Calculated properties

At the DFT-r2SCAN level, ClMoNa3O4 (No. 129) shows a nearest neighbours (Mo–O) of 1.77 Å, a nearest neighbours (Na–O) of 2.33 Å and a nearest neighbours (Na–Cl) of 2.57 Å.
At the DFT-r2SCAN level, O3TaZn (No. 2) shows a nearest neighbours (Ta–O) of 1.86 Å and a nearest neighbours (Zn–O) of 1.98 Å.
At the DFT-r2SCAN level, HgS3Zn2 (No. 43) shows a nearest neighbours (Zn–S) of 2.32 Å and a nearest neighbours (Hg–S) of 2.55 Å.
According to DFT-r2SCAN, Mn3As (Cmcm) has a nearest neighbours (Mn–As) of 2.54 Å.
At the DFT-r2SCAN level, B2CS (No. 122) shows a nearest neighbours (B–C) of 1.65 Å and a nearest neighbours (B–S) of 1.96 Å.
According to r²SCAN+rVV10, Al2Mg2S2Se3 (No. 164) has a nearest neighbours (Al–S) of 2.16 Å, a nearest neighbours (Al–Se) of 2.45 Å, a nearest neighbours (Mg–S) of 2.56 Å and a nearest neighbours (Mg–Se) of 2.72 Å.
According to r²SCAN+U+rVV10, Ca3Cl2Fe2O5 (No. 139) has a nearest neighbours (Fe–O) of 1.88 Å, a nearest neighbours (Ca–O) of 2.40 Å and a nearest neighbours (Fe–Cl) of 2.82 Å.
At the DFT-r2SCAN level, Ca2O3Zn (No. 36) shows a nearest neighbours (Zn–O) of 1.94 Å and a nearest neighbours (Ca–O) of 2.20 Å.
At the r²SCAN+U level, AlMoO8Sr4 (No. 65) shows a nearest neighbours (Al–O) of 1.90 Å, a nearest neighbours (Mo–O) of 1.94 Å and a nearest neighbours (Sr–O) of 2.46 Å.
According to r²SCAN+rVV10, elpasolite cesium silver bismuth chloride has a nearest neighbours (Ag–Cl) of 2.66 Å, a nearest neighbours (Bi–Cl) of 2.70 Å and a nearest neighbours (Cs–Cl) of 3.79 Å.
At the DFT-r2SCAN level, N2SiZr4 (No. 63) shows a nearest neighbours (Zr–N) of 2.23 Å and a nearest neighbours (Zr–Si) of 2.63 Å.
According to r²SCAN+U, NbO6V2 (No. 1) has a nearest neighbours (V–O) of 1.72 Å and a nearest neighbours (Nb–O) of 1.82 Å.